Calculated properties

At the AM05 level, a neutral In-site vacancy (VIn) (site 2 of 2) in Sc₃In₂Al₃N₈ (#156) (48-atom host supercell) shows a total magnetization of the cell of 2.975 Bohr magnetons and a maximum site-projected spin moment of 0.594 Bohr magnetons.

According to BEEF-vdW, Cu incorporated on the Cd sublattice (CuCd) in Ag₂CdSiSe₄ (#121) (1 in every 4 substituted) (remark: doubtful: the moment doesn't fit the electron count, so bands are partly filled on this k-mesh) has a total magnetization of the cell of 0.694 Bohr magnetons and a maximum site-projected spin moment of 0.142 Bohr magnetons.

According to optB88-vdW, Au incorporated on the Zn sublattice (AuZn) in beta-NaFeO2-type ZnGeN₂ (1 in every 8 substituted) has a total magnetization of the cell of 0.997 Bohr magnetons and a maximum site-projected spin moment of 0.329 Bohr magnetons.

According to DD-RSH-CAM, Fe substituting for Mn in CdMnBr4 (R-3m) (1 in 4) has a total magnetization of the cell of 19 Bohr magnetons and a maximum site-projected spin moment of 4.679 Bohr magnetons.

According to PBEsol, Al substituting for Sn in SnB2O3F2 (P31m) (1 in 8) has a total magnetization of the cell of 1 Bohr magnetons and a maximum site-projected spin moment of 0.254 Bohr magnetons.

According to r2SCAN, Sr incorporated on the Pb sublattice (SrPb) (6-fold site) in tetragonal Pb₃O₄ (1 in every 12 substituted) (remark: doubtful: the moment doesn't fit the electron count, so bands are partly filled on this k-mesh) has a total magnetization of the cell of 1.659 Bohr magnetons and a maximum site-projected spin moment of 0.145 Bohr magnetons.

According to r2SCAN, Al incorporated on the Mn sublattice (AlMn) (site 2 of 2) in alpha-MnMoO₄ (12.5% Al doping) (remark: not the ground state) has a total magnetization of the cell of 34 Bohr magnetons and a maximum site-projected spin moment of 4.251 Bohr magnetons.

At the PBEsol+SOC level, a neutral Al-site vacancy (VAl) in Al₂S₂Se (#109) (40-atom host supercell) shows a total magnetization of the cell of 1 Bohr magnetons, a maximum site-projected spin moment of 0.276 Bohr magnetons and a maximum absolute site-resolved orbital moment m_orb of 0.001 Bohr magnetons.

According to r2SCAN, Rh incorporated on the Ni sublattice (RhNi) in Ba₃NiO₄ (#167) (1 in every 4 substituted) has a total magnetization of the cell of 7 Bohr magnetons and a maximum site-projected spin moment of 1.401 Bohr magnetons.

According to r2SCAN+D3(BJ), Se incorporated on the I sublattice (SeI) (next to 1 Ca and 2 Cd) in CaCdI₄ (#12) (1 in every 24 substituted) has a total magnetization of the cell of 1 Bohr magnetons and a maximum site-projected spin moment of 0.570 Bohr magnetons.

According to r2SCAN+rVV10, Cu incorporated on the Zn sublattice (CuZn) (site 1 of 2) in Cd₃ZnS₄ (#156) (1 in every 6 substituted) has a total magnetization of the cell of 1 Bohr magnetons and a maximum site-projected spin moment of 0.437 Bohr magnetons.

At the BLYP level, Te incorporated on the Br sublattice (TeBr) in K₂PtBr₄ (#123) (1 in every 16 substituted) shows a total magnetization of the cell of 1 Bohr magnetons and a maximum site-projected spin moment of 0.585 Bohr magnetons.

According to r2SCAN+D4, a neutral native Zn interstitial (Znᵢ) in Cd₂Zn₄S₃Se₃ (#156) (48-atom host supercell) (remark: doubtful) has a total magnetization of the cell of 0.222 Bohr magnetons and a maximum site-projected spin moment of 0.068 Bohr magnetons.

According to r2SCAN+rVV10, a neutral B vacancy in PbB2ZrO6 (R-3) (30-atom cell) has a total magnetization of the cell of 1 Bohr magnetons and a maximum site-projected spin moment of 0.224 Bohr magnetons.

According to LDA, Y incorporated on the Ti sublattice (YTi) in ilmenite NiTiO₃ (#148) (1 in every 8 substituted) (remark: not the ground state) has a total magnetization of the cell of 15.01 Bohr magnetons and a maximum site-projected spin moment of 1.469 Bohr magnetons.

At the PBEsol level, Mn substituting for V in VOF2 (Pnn2) (1 in 8) shows a total magnetization of the cell of 10 Bohr magnetons and a maximum site-projected spin moment of 3.441 Bohr magnetons.

According to PBEsol, B incorporated on the Ge sublattice (BGe) in argutite (GeO₂) (25% B doping) (remark: doubtful: the moment doesn't fit the electron count, so bands are partly filled on this k-mesh) has a total magnetization of the cell of 0.879 Bohr magnetons and a maximum site-projected spin moment of 0.255 Bohr magnetons.

At the HLE16 level, Ge incorporated on the P sublattice (GeP) (site 2 of 2) in Ga₅AlP₂As₄ (#156) (1 in every 8 substituted) (remark: doubtful: the moment doesn't fit the electron count, so bands are partly filled on this k-mesh) shows a total magnetization of the cell of 0.559 Bohr magnetons and a maximum site-projected spin moment of 0.149 Bohr magnetons.

At the SOGGA level, O incorporated on the P sublattice (OP) (next to 3 Al and 1 In) in InAl₃P₂As₂ (#8) (1 in every 8 substituted) (remark: doubtful: the moment doesn't fit the electron count, so bands are partly filled on this k-mesh) shows a total magnetization of the cell of 0.832 Bohr magnetons and a maximum site-projected spin moment of 0.160 Bohr magnetons.

At the HSE06 level, Al substituting for Cr in Hf2CrN3 (P-3m1) (1 in 8) shows a total magnetization of the cell of 14.57 Bohr magnetons and a maximum site-projected spin moment of 2.357 Bohr magnetons.

At the r2SCAN level, a neutral Ta antisite on the Ba site (TaBa) in rhombohedral Ba₂BiTaO₆ (40-atom host supercell) shows a total magnetization of the cell of 1 Bohr magnetons and a maximum site-projected spin moment of 0.083 Bohr magnetons.

At the HSE06 level, In incorporated on the Pb sublattice (InPb) (next to 6 Se) in Pb₅S₂Se₃ (#12) (1 in every 15 substituted) (remark: doubtful) shows a total magnetization of the cell of 0.000 Bohr magnetons and a maximum site-projected spin moment of 0.000 Bohr magnetons.

According to PBEsol, a neutral Al-site vacancy (VAl) (site 7 of 7) in InAl₇P₅As₃ (#8) (32-atom host supercell) has a total magnetization of the cell of 1.004 Bohr magnetons.

According to r2SCAN+rVV10, Cd substituting for Na in Na2Ti6O13 (C2/m) (1 in 4) has a total magnetization of the cell of 1 Bohr magnetons and a maximum site-projected spin moment of 0.169 Bohr magnetons.